Calculated properties

Formula	Case	Theory	Remark	Force pulling the departing fragment back (at 151.44 fs) [eV/Å]	Force pulling the departing fragment back (at 198.04 fs) [eV/Å]	Force pulling the departing fragment back (at 262.64 fs) [eV/Å]	Force pulling the departing fragment back (at 310.01 fs) [eV/Å]	Force pulling the departing fragment back (at 361.48 fs) [eV/Å]
initially bare amorphous HfO₂ surface with O replaced by 2 F (2.5 per nm²)	recoil ejection of HfF from the surface, single trajectory, E_recoil = 17.96 eV, HfF with its bridging ligands kicked collectively along the outward normal, 3 Hf–O + 3 Hf–F + 1 F–Hf bonds to the surface, Hf depth 2.83 Å below the top atom, cell area 1.19 nm², 0 K, leaving fragment = kicked atoms + ligands still attached − any lost	r2SCAN molecular dynamics	may be off, as the trajectory didn't conserve energy well; a learned potential made the glass	2.87	2.32	-0.07	3.07	5.68